Simulation summary

We ran r2SCAN on CaNiGa₂ intermetallic (space group Cmcm, orthorhombic) and found that its heat of formation is -0.53 eV/atom.
When CsSc₃Ru₂Sn intermetallic (space group I4/mmm, tetragonal) is calculated with PBEsol, the heat of formation is -0.43 eV/atom.
When Be₈Se₃S₅ (space group P4̄, tetragonal) is calculated with HSE06, the heat of formation is -1.09 eV/atom.
We ran r²SCAN+U on calcium vanadium oxide (CaV₂O₄) (space group Fddd, orthorhombic) and found that its heat of formation is -2.73 eV/atom.
When rubidium sodium ruthenium bromide (Rb₂NaRuBr₆) (space group P2₁/c, monoclinic) is calculated with r²SCAN+rVV10, the heat of formation is -1.31 eV/atom.
We ran r²SCANh on mercury cadmium phosphide (HgCdP₈) (space group P1̄, triclinic) and found that its heat of formation is -0.06 eV/atom.
When tetragonal TiSnO₃ (space group P4mm, tetragonal) is calculated with r²SCAN+rVV10, the heat of formation is -2.52 eV/atom.
When Mg₃Mo₂Al₁₈ intermetallic (space group Fd3̄m, cubic) is calculated with r2SCAN, the heat of formation is -0.16 eV/atom.
We ran r2SCAN on copper gallium aluminum sulfide (Cu₁₂Ga₅Al₇S₂₄) (space group P1, triclinic) and found that its heat of formation is -0.86 eV/atom.
We ran r2SCAN on barium rhodium palladium germanide (BaRhPdGe₂) (space group F222, orthorhombic) and found that its heat of formation is -0.72 eV/atom.
We ran r2SCAN on Al₃O₃N (space group R3̄m, rhombohedral) and found that its heat of formation is -2.79 eV/atom.
When Zr₁₃Nb₆C₁₈O₂ (space group R3̄m, rhombohedral) is calculated with r2SCAN, the heat of formation is -1.01 eV/atom.
We ran r2SCAN on cubic Zr₂C and found that its heat of formation is -0.74 eV/atom.
When Li10PbHg5Sn4Te20 (space group I-4) is calculated with r²SCAN+rVV10, the heat of formation is -0.54 eV/atom.
When calcium magnesium oxide (Ca₆MgO₇) (space group R3̄, rhombohedral) is calculated with r2SCAN, the heat of formation is -3.13 eV/atom.
We ran r2SCAN on titanium tantalum boride (Ti₂TaB₆) (space group P6/mmm, hexagonal) and found that its heat of formation is -1.01 eV/atom.